Crystal, Space group, Case, Method, Remark, Result
RuTi, Pm-3m, "V_Ru–F complex, F adjacent to 1 Ru and 4 Ti", RPBE on rescaled r²SCAN geometries, not checked against measurements, "binding energy of interstitial F to the vacancy (positive if they attract, without zero-point energy) 3.35 eV; binding energy of interstitial F to the vacancy (positive if they attract, with zero-point energy from r2SCAN) 3.35 eV"
tantalum diboride (TaB2), P6/mmm, "V_B–F complex, F coordinated by 1 B", r2SCAN meta-GGA, "not checked against measurements; the real crystal is probably full of vacancies, unlike this ideal one", "binding energy of interstitial F to the vacancy (positive if they attract, without zero-point energy) 1.82 eV; binding energy of interstitial F to the vacancy (positive if they attract, with zero-point energy) 1.83 eV"
Nb4N3, I4/mmm, "F trapped at a vacancy of N, the lowest of the inequivalent N sites, F next to 6 Nb", r²SCAN+rVV10 on rescaled r²SCAN geometries, "not checked against measurements; the lowest interstitial has a host atom off its site, which may take a high barrier to reach", "binding energy of interstitial F to the vacancy (positive if they attract, without zero-point energy) 0.98 eV; binding energy of interstitial F to the vacancy (positive if they attract, with zero-point energy from r2SCAN) 0.98 eV"